DFT (LDA) run on Sc3Co2Ga (P4/mmm) finished: net magnetization = 0.07 μ_B/atom
DFT-PBEsol run on trigonal Ru7Al2 (No. 164), on the lattice of Fe7Al2 (remark: without LO-TO splitting) finished: maximum zone-center phonon frequency (no LO-TO splitting) = 481 cm-1
LAK run on monoclinic Cu2MnGeSe3Te (No. 8) (remark: doubtful: it includes the strain energy of another functional's geometry) finished: ΔHf = -0.42 eV per atom
DFT-HSE06 run on rhombohedral Sr4SSe3 (No. 166) finished: V/N = 30.0 A^3/atom
DFT-r2SCAN run on orthorhombic Cs2TlCl3 (No. 71), -0.75% biaxial strain in the (001) plane (remark: without LO-TO splitting) finished: maximum zone-center phonon frequency (no LO-TO splitting) = 132 cm-1
HISS run on Hf5W (P4/mmm) finished: V/N = 21.7 A^3/atom
BEEF-vdW run on tetragonal IrCu8 (No. 139), +1.5% uniaxial strain along [110] finished: V/N = 12.6 A^3/atom
DFT-PBEsol run on ScMoSnN (P-6m2) finished: C33 = 269.8 GPa, C44 = 76.20 GPa, ν_VRH = 0.293, longitudinal sound velocity vl (polycrystalline) = 5.765 km s⁻¹, polycrystalline transverse sound velocity = 3.120 km s⁻¹, elastic Debye temperature θD = 419.0 K
RPA@r²SCAN run on BSe (P-3m1) finished: ΔHf = -0.28 eV per atom
DFT-PBEsol run on stannite Cu2CdSiTe4 (I-42m) finished: V/N = 27.4 A^3/atom
DFT-HSE06 run on monoclinic KSeO2F (potassium fluoroselenite) (No. 11) (remark: without LO-TO splitting) finished: maximum zone-center phonon frequency (no LO-TO splitting) = 936 cm-1
DFT-HSE06 run on monoclinic TiGaTa2C4 (No. 10) finished: density of electronic states g(E) within roughly 0.2 eV on either side of the Fermi level = 0.164 states/eV per atom
HSE12 run on cubic VRh3 (No. 221), -0.75% uniaxial strain along [111] finished: calculated electronic band gap = 0.00 eV
M05-2X run on monoclinic AsPTe3 (No. 8) finished: calculated direct band gap = 2.548 eV
DSH run on anti-K2NiF4-type Ca4Bi2O, +4.5% shear strain between [100] and [001] finished: calculated electronic band gap = 1.58 eV
PBEsol on HSE06 bands+SOC run on rutile germanium dioxide, +1% uniaxial strain along [001] finished: electron mobility averaged over all directions at 300 K = 460.6 cm² V⁻¹ s⁻¹, electron mobility along the stress direction at 300 K = 570.4 cm² V⁻¹ s⁻¹, average electron mobility perpendicular to the stress at 300 K = 405.6 cm² V⁻¹ s⁻¹
EAM (force field) run on tetragonal MoPd8 (No. 139) finished: bulk modulus = 171 GPa
PET-OMAD-S (machine-learned potential) run on trigonal Sr3Se2Te (No. 164) finished: ΔHf = -1.96 eV per atom
SevenNet-0 (machine-learned potential) run on Mg2ZrRh4Ge (P4/mmm) finished: frequency of the lowest Γ-point optical mode (negative values denote imaginary frequencies) = 70.53 cm-1
optB88-vdW run on tetragonal BSi2As (No. 122) (remark: doubtful: it includes the strain energy of another functional's geometry) finished: ΔHf = -0.05 eV per atom
GFN1-xTB (tight binding) run on SnGeSi6 (Pmm2), +1.5% shear strain between [010] and [001] finished: frequency of the lowest Γ-point optical mode (negative values denote imaginary frequencies) = 49.02 cm-1
rVV10 run on Pb3GeSe8 (P2/m) finished: density of electronic states g(E) within roughly 0.4 eV on either side of the Fermi level = 0.581 states/eV per atom, frequency of the highest optical mode at Γ in the computed cell = 146.9 cm-1
LAK run on TiPt2S5Se (P3m1) (remark: doubtful: it includes the strain energy of another functional's geometry) finished: ΔHf = -0.77 eV per atom
vdW-DF3-opt2 run on hexagonal-diamond germanium (No. 194), +2.4% biaxial strain in the (11-20) plane finished: frequency of the lowest Γ-point optical mode (negative values denote imaginary frequencies) = 38.03 cm-1
DFT-PBEsol run on tetragonal MgCu2SiS4 (No. 121) finished: static refractive index n(0) averaged over directions = 2.635
DFT-HSE06 run on tetragonal SrSc2In3 (No. 123) (remark: doubtful: it includes the strain energy of another functional's geometry) finished: ΔHf = -0.46 eV per atom
TASK run on AcInF6 (R-3m), at 8 GPa finished: calculated electronic band gap = 8.02 eV
r²SCAN+D3(BJ) run on H6O2ICl (R3m), -3% biaxial strain in the (0001) plane, other dimensions held finished: frequency of the lowest Γ-point optical mode (negative values denote imaginary frequencies) = 83.19 cm-1
DFT-PBEsol run on Ca3In2Al (P4/mmm) (remark: without LO-TO splitting) finished: maximum zone-center phonon frequency (no LO-TO splitting) = 219 cm-1
DFT-PBEsol run on trigonal AgLi2LaP2 (No. 164) finished: frequency of the lowest Γ-point optical mode (negative values denote imaginary frequencies) = 65.67 cm-1
DFT-r2SCAN run on monoclinic Zn3AsClI2 (No. 6) finished: lattice parameter a = 6.977 Å, b-axis length = 4.151 Å, c-axis lattice parameter = 6.987 Å, density = 4.598 g/cc, avg. NN distance rNN = 2.477 Å, lattice angle β of the conventional cell = 90.01 deg
DFT-HSE06 run on tetragonal HfThCl8 (No. 119) finished: lattice parameter a = 8.228 Å, c-axis lattice parameter = 7.513 Å, density = 4.533 g/cc, avg. NN distance rNN = 2.598 Å